The initial uptake of MoCl5 after the inhibitor N,N-dimethylaniline (100 Pa; a layer with a one-molecule gap in each cell wherever it stays) on W(110) (bare) against a-Si3N4 terminated by NH2 at 4.3 per nm² and NH at 4.3 per nm² (precursor at 10 Pa) was studied in transition-state theory on optB88-vdW//r2SCAN+rVV10 (no better than guessing on published processes) (remark: r2SCAN+rVV10 missed its lab check on sticking probabilities; first steps on ideal surfaces, not a film's selectivity; one patch of a glass that a learned potential made; the slab has a lower form; this approach missed its lab check on selectivity; uptake on Si3N4 may be too high; uptake on W(110) may be too high), where its log10 of the uptake rate on W(110) over that on Si3N4 (250 °C) equals 0.0, its log10 of the uptake rate on W(110) over that on Si3N4 (400 °C) equals 0.0 and its log10 of the uptake rate on W(110) over that on Si3N4 (550 °C) equals 0.4.